According to HSE06 hybrid DFT, tetragonal intermetallic Y2MgAl in P4/mmm (on the lattice of Y2ZnAl) has a density of states within about 0.2 eV of the Fermi energy of 0.447 states/eV per atom and a mean magnitude of the group velocity on the Fermi surface of 4.089 10⁵ m/s.